First-principles data

We ran r2SCAN+rVV10 on hexagonal WSeS [P-6m2, No. 187] (at 600 K) and found that its median group velocity vg of the heat carriers in the most thermally resistive direction is 1.3 km/s and its median heat-carrier lifetime in the least thermally conductive direction is 42 ps. When hexagonal ZnWN2 [P6_3/mmc, No. 194] (at 300 K) is calculated with r2SCAN, the median group velocity vg of the heat carriers in the most thermally resistive direction is 2.3 km/s and the median heat-carrier lifetime in the least thermally conductive direction is 8.0 ps. When rhombohedral ordered Hf0.5Ti0.5F3 [R-3m, No. 166] is calculated with r2SCAN+U, the theoretical energy band gap is 1.9 eV. When NbCoSn half-Heusler is calculated with r2SCAN (remark: signs depend on the cell's orientation), the SHG tensor component d14 is 118 pm/V.